First-principles data

crystal  space group  system  method  remark  result
HfZr2Zn3  I4/mmm  I4/mmm order with 56% unlike pairs  r2SCAN  -  E_f -0.30 eV/atom
MoRh4  I4/mmm  -  HSE06  -  E_f -0.11 eV/atom
Hg2 Se4 Te1 Zn3  R3m, no. 160  P = 6 GPa  r2SCAN50  -  calculated bandgap 3.13 eV
Li1 Nb1 Ru1 Si1  F-43m, no. 216  -  SG4  -  E_f -0.56 eV/atom
Co1 Ga3 Zr4  Pmm2, no. 25  -  PET-OMat-S (machine-learned potential)  without LO-TO splitting  maximum zone-center phonon frequency (no LO-TO splitting) 256 1/cm
Al1 Ga1 Te2  Cm, no. 8  -  GLLB-SC  -  calculated lowest direct bandgap 1.939 eV
B2 Fe3 In2  Cmmm, no. 65  opposite spins on successive (100) layers  PBEsol  -  mean atomic volume 11.7 Å3/atom
Cr1 O3 Si1  Pmma, no. 51  cell parameters taken from ZnSiO3  SOGGA  -  net magnetization 0.80 μB per atom
Co1 Ir1 Rh1 V1  Pmmm, no. 47  -1.6% (001) biaxial strain  r2SCAN  -  average DOS within approximately ±0.2 eV of the Fermi level 0.525 states/eV per atom; average v_F 4.554 10⁵ m/s; mean in-plane stress (negative in compression) -9.108 GPa
Co7 Cu1 Ni2  P3m1, no. 156  -3.6% [0001] uniaxial strain  r2SCAN  -  average DOS within approximately ±0.2 eV of the Fermi level 0.678 states/eV per atom; spin polarization P close to the Fermi level -61.40 %; largest on-site spin moment 1.847 Bohr magnetons; total energy per atom referenced to zero strain 16.02 meV atom⁻¹; tension-positive uniaxial stress -13.07 GPa
caesium hexafluoroiridate(IV)  Fm-3m, no. 225  -  SevenNet-0 (machine-learned potential)  -  lowest q = 0 optical phonon frequency ν_opt (minus sign if imaginary) 56.90 1/cm
As3 Ga1 In5 N3  P3m1, no. 156  P = 20 GPa  r2SCAN  -  lattice parameter along the a axis 3.388 Å; unit-cell edge length c 17.90 Å; crystal density 8.496 g/cc; average nearest-neighbor distance 2.401 Å; shortest center-to-vertex distance in the N coordination polyhedron 2.258 Å; longest N–neighbour distance in the first coordination sphere 2.334 Å